Computed values

r2SCAN run on Co2MgO4 [Pnma] finished: lattice thermal conductivity along a at 300 K by the Boltzmann equation in r2SCAN = 6.70 W/(m K), lattice thermal conductivity along b at 300 K by the Boltzmann equation in r2SCAN = 26.05 W/(m K), lattice thermal conductivity along c at 300 K by the Boltzmann equation in r2SCAN = 9.54 W/(m K), free path beyond which half of the heat is carried at 300 K by the Boltzmann equation in r2SCAN = 23.5 nm, mean lattice thermal conductivity with one isotope of each element at 300 K by the Boltzmann equation in r2SCAN = 14.28 W/(m K), share of the heat-carrying phonons' scattering that is by four-phonon collisions at 300 K by the Boltzmann equation in r2SCAN = 9.1 %
r2SCAN run on Ga2LaN3 [Cmc21] finished: magnetic moment = 0.0 μB per atom
r2SCAN run on B4ScTa [Pbam] finished: magnetic moment = 0.0 μB per atom
PBEsol+DMFT at 600 K, paramagnetic run on Ag2AsBiNi2O12V2 [I41/acd], double counting: following, kelvin: 600 finished: paramagnet's gap by DMFT = 1.8 eV, paramagnet's largest lasting local moment along one axis by DMFT = 1.85 μB, largest instantaneous local moment along one axis by DMFT = 1.90 μB
r2SCAN run on AuCs2O4P [C2/m] finished: volume = 23 Å³ per atom
r2SCAN run on BaTe3Y2 [P-3m1] finished: least plasma energy over polarisations = 2.62 eV, ratio of the second-greatest to the greatest of the three principal plasma energies = 1, share of sunlight that a flat surface absorbs = 55 %, transmittance of daylight through a film 200 nm thick = 12 %, plasmonic quality −ε1/ε2 at 555 nm = 0.00, reflectance at 555 nm = 7 %
r2SCAN run on (210) Ga2In2Te9Tl2 surface [P-4] (remark: perhaps lowered by a distortion) finished: surface energy = 0.2 J/m²
Boltzmann equation in r2SCAN, with Ga's mass set to 27 run on GaAlF6 [R-3], temperature: 300, mass of: Ga, mass: 27.0 finished: mean lattice thermal conductivity at 300 K by the Boltzmann equation in r2SCAN, with one element's mass changed = 14.76 W/(m K), lattice thermal conductivity in its best direction at 300 K by the Boltzmann equation in r2SCAN, with one element's mass changed = 18.75 W/(m K), lattice thermal conductivity in its worst direction at 300 K by the Boltzmann equation in r2SCAN, with one element's mass changed = 12.76 W/(m K), ratio of the best direction's lattice thermal conductivity to the worst's at 300 K by the Boltzmann equation in r2SCAN, with one element's mass changed = 1.47, mean lattice thermal conductivity with one isotope of each element at 300 K by the Boltzmann equation in r2SCAN, with one element's mass changed = 14.77 W/(m K), mean width of the phonons, as a share of their frequency, at 300 K by the Boltzmann equation in r2SCAN, with one element's mass changed = 1.25 %
r2SCAN run on BeN2Ti [P3m1] finished: density = 3.98 g/cm³, cohesive energy = 5.94 eV/atom
r2SCAN run on (320) Cs2GaNaOS2 surface [P21/c] (remark: perhaps lowered by a distortion) finished: surface energy = 0.3 J/m²
r2SCAN, from the optical spectrum run on Y2BiThO4 [P4/mmm] finished: plasma energy of the free electrons = 3.96 eV
r2SCAN run on C5Ta5Zr [C2/m] finished: volume = 12 Å³ per atom